Computed values

## Fe₂KRbCl₈ (space group C2/m)
r²SCAN+U+rVV10 results
electron effective mass m*: 46.00 m_0

## C₁₇H₁₆OS (space group P1̄)
r²SCAN+rVV10 results
electron effective mass m*: 6.20 m_0

## CsRhPbH6 (space group P3m1)
r²SCAN results
electron effective mass m*: 0.81 m_0

## Ag3Cl2F (space group Cmc21)
r²SCAN results
electron effective mass m*: 0.33 m_0